crystal  space group  system  theory  remark  IP [eV]
LuH2O2Cl  P21/m  (010) surface, 5.2 Å film  DFT-HSE06  -  8.32
LiAuS2  C2/m, monoclinic  (100) slab, film thickness 6.7 Å  DFT-HSE06  -  6.84
2H-CuAlO2  P63/mmc  (10-10) surface, 4.9 Å film  DFT-r2SCAN  -  4.79
4H-PbI2  -  isolated sheet, 1L nanosheet  rev-vdW-DF2  -  6.51
PbSn2S2Se  Cmc21, orthorhombic  (110) slab, film thickness 11.3 Å  DFT-r2SCAN  doubtful: the cell's symmetry or starting geometry may have kept it from a lower structure  4.85
Cs2MgCl4  I4/mmm, tetragonal  (001) slab, film thickness 8.4 Å  DFT-PBEsol  -  5.78
Fr2ScInCl6  Fm-3m, cubic  (110) slab, film thickness 11.6 Å  HSEsol  -  6.30
YbCuSb  P63mc, hexagonal  (11-20) slab, film thickness 6.7 Å  DFT-r2SCAN  4f levels left out  3.83
K4OBr2  I4/mmm  (100) surface, 7.7 Å film  DFT-r2SCAN  -  2.55
K2Li2SnTe4  Fmm2, orthorhombic  (110) slab, film thickness 13.0 Å  DFT (LDA)  -  5.47
Ra2PbTeO6  Fm-3m, cubic  (110) slab, film thickness 9.2 Å  DFT-PBEsol  -  4.85
CaO2  Immm, orthorhombic  (001) slab, film thickness 11.4 Å  DFT-r2SCAN  -  4.06
MgCd2O3  Cc  (010) surface, 15.6 Å film  DFT (LDA)  -  5.86
Ba2MgBi2  Cmc21  (110) surface, 19.2 Å film  DFT (LDA)  -  2.49
SrTiF6  R-3m, rhombohedral  (11-20) slab, film thickness 14.3 Å  DFT-HSE06  -  10.93
M'-GdTaO4  -  (010) slab, film thickness 10.9 Å  DFT-HSE06  -  8.49
ordered Ga0.5Al0.5As0.5Sb0.5  Pmc21, orthorhombic  (010) slab, film thickness 14.4 Å  DFT-HSE06  -  4.99
FeBi2HfO6  P21/c, monoclinic  (010) slab, film thickness 6.0 Å  r2SCAN+rVV10  -  4.13
ordered W0.5Mo0.5S0.5Se1.5  P21/m, monoclinic  isolated sheet, thickness of 4 layers  HSE06+D3  -  5.24
PtSSe  P-3m1, trigonal  isolated sheet, thickness of 2 layers  r2SCAN+D3(BJ)  -  6.25
IrAlF6  R-3, rhombohedral  (10-10) slab, film thickness 4.3 Å  vdW-DF2  -  7.54
In3PAs2  I-4m2, tetragonal  (100) slab, film thickness 8.5 Å  DFT-r2SCAN  -  5.22
RbPO3  P21/c, monoclinic  (001) slab, film thickness 12.0 Å  DFT-PBEsol  -  6.26
RbAuBr4  P21/c  (001) surface, 17.5 Å film  mBEEF  -  7.27
BeZn3Te4  I-42m, tetragonal  (100) slab, film thickness 14.9 Å  TM  -  5.51
SrSiAs2  I-42d  (110) surface, 7.5 Å film  PBEsol+D3(BJ)  -  4.10
LaCuS2  P3m1, trigonal  (11-20) slab, film thickness 6.1 Å  DFT-PBEsol  -  4.13
In3BAs2Sb2  Cm, monoclinic  (010) slab, film thickness 6.3 Å  DFT-HSE06  -  5.14
TiS3  Cmcm, orthorhombic  isolated sheet, thickness of 2 layers  HSE06+D3  -  5.74
InGa4PAs4  Imm2  (100) surface, 8.1 Å film  PBEsol+D3(BJ)  -  4.86
TlHF2  I4/mcm  (100) surface, 14.6 Å film  vdW-DF3-opt2  -  7.24
RbCuTe3  C2/c  (001) surface, 3.8 Å film  DFT-r2SCAN  -  5.03